Calculated properties

SiC (silicon carbide) in C2/m, monoclinic, uniaxially strained by -2.4% along [100]
functional: GFN1-xTB (tight binding)
elastic strain energy: 7.362 meV per atom
uniaxial normal stress (compression negative): -8.530 GPa

Al4NP2Bi in P-4m2
functional: BEEF-vdW
average volume per atom: 20.0 A^3/atom

Nb4C3N in Cmmm, orthorhombic
functional: LDA
calculated band gap: 0.00 eV

CsCd4P2As in P4/mmm, tetragonal
functional: HSE06
heat of formation: -0.28 eV/atom

CsRbLa2O4 in P-6m2, hexagonal
functional: PBEsol
average volume per atom: 19.9 A^3/atom

PtS (platinum(II) sulfide) in P4_2/mmc, tetragonal, uniaxially strained by -1.5% along [100]
functional: BEEF-vdW
elastic strain energy: 2.024 meV per atom
uniaxial normal stress (compression negative): -2.181 GPa

CsKAl2Pb2 in P4mm, tetragonal
functional: AM05
calculated band gap: 0.00 eV

Ni2AlGe in P4/mmm
functional: WC
N(E) within ~0.4 eV of EF: 0.393 states/eV per atom
highest zone-center phonon frequency of the computed cell: 321.7 cm^-1

Na2IrNi in R3m
functional: optB88-vdW
N(E) within ~0.2 eV of EF: 0.931 states/eV per atom
⟨vF⟩: 1.807 10⁵ m/s
spin polarisation near the Fermi level: -60.82 %
largest single-site spin moment (m_max): 0.522 μB

Sr2SiO4 (strontium orthosilicate) in Fddd, orthorhombic
functional: r2SCAN+D3(BJ)-ATM
average volume per atom: 15.0 A^3/atom

Sc2HfN in Immm, orthorhombic
functional: PET-OMAD-S (machine-learned potential)
heat of formation: -1.03 eV/atom

YRu2Si2 in Fmmm, orthorhombic
functional: vdW-DF-cx
N(E) within ~0.4 eV of EF: 0.488 states/eV per atom

La2Rh3Zn in R-3m, rhombohedral
functional: HSE06
N(E) within ~0.2 eV of EF: 0.368 states/eV per atom

Hf2S (dihafnium sulfide) in P6_3/mmc, hexagonal, +2.4% [11-20] uniaxial strain, lateral dimensions fixed
functional: LDA
N(E) within ~0.2 eV of EF: 0.432 states/eV per atom
elastic strain energy: 6.424 meV per atom
uniaxial normal stress (compression negative): 4.914 GPa

Sr2Al3Ge in Pmm2, orthorhombic
functional: PBEsol
minimum optical phonon frequency ω_min at the Γ point (imaginary modes negative): 81.90 cm^-1
EPC constant λ: 0.393
mean free path le of conduction electrons at room temperature: 5.741 nm

Mg2PbSnS4 in Pmm2, orthorhombic
functional: HSE06
heat of formation: -0.96 eV/atom